{"compound": "gaseous WCl2", "method": "ωB97M(2)//PBE0-D3(BJ)", "remark": "a ground state's spin is unsure", "triplet energy relative to the quintet [kJ mol⁻¹]": 9.5, "energy of the broken-symmetry singlet relative to the quintet [kJ/mol]": 45.5}
{"compound": "gaseous Co(mmp)3", "system": "mmp: 1-methoxy-2-methyl-2-propoxo", "method": "ωB97M(2)//PBE0-D3(BJ)", "remark": "a ground state's spin is unsure", "triplet energy relative to the quintet [kJ mol⁻¹]": -17.6, "energy of the broken-symmetry singlet relative to the quintet [kJ/mol]": -20.9}
{"compound": "gaseous Fe(tfac)2", "system": "tfac: trifluoroacetylacetonato", "method": "r2SCAN-D4//PBE0-D3(BJ)", "triplet energy relative to the quintet [kJ mol⁻¹]": 44.4}
{"compound": "gaseous Fe(dmamp)2", "system": "dmamp: 1-dimethylamino-2-methyl-2-propoxo", "method": "ωB97M-V//PBE0-D3(BJ)", "remark": "a ground state's spin is unsure", "triplet energy relative to the quintet [kJ mol⁻¹]": 12.9, "energy of the broken-symmetry singlet relative to the quintet [kJ/mol]": 64.3}